Ca1 Cu3 Ga2 O12 Ta2 (Pn-3) by DFT (r2SCAN) → abs(m_spin) on Cu (SOC) 0.66 μB
Al1 O6 Sr2 U1 (Fm-3m) by r2SCAN+U → abs(m_spin) on U (SOC) 0.81 μB
Yb3Fe5O12 (Ia-3d) by r2SCAN+U → abs(m_spin) on Yb (SOC) 0.82 μB, net spin moment μ_S from a spin-orbit calculation 2.23 μB per formula unit
As1 Pt1 Yb1 (P63/mmc) by DFT (r2SCAN) → abs(m_spin) on Yb (SOC) 0.22 μB
MnPd2Au (P4/mmm) by DFT (r2SCAN) → abs(m_spin) on Mn (SOC) 4.23 μB, net spin moment μ_S from a spin-orbit calculation 4.54 μB per formula unit
Cu2 Ni6 Pt1 (C2/m) by DFT (r2SCAN) → abs(m_spin) on Ni (SOC) 0.73 μB, abs(m_spin) on Pt (SOC) 0.24 μB, net spin moment μ_S from a spin-orbit calculation 4.25 μB per formula unit
Co1 Pt5 (C2/m) by DFT (r2SCAN) → abs(m_spin) on Co (SOC) 2.29 μB, abs(m_spin) on Pt (SOC) 0.27 μB, net spin moment μ_S from a spin-orbit calculation 3.51 μB per formula unit
Co2 Cr1 Ir1 (P4/mmm) by DFT (r2SCAN) → abs(m_spin) on Cr (SOC) 2.83 μB, abs(m_spin) on Co (SOC) 1.72 μB, abs(m_spin) on Ir (SOC) 0.50 μB, net spin moment μ_S from a spin-orbit calculation 0.72 μB per formula unit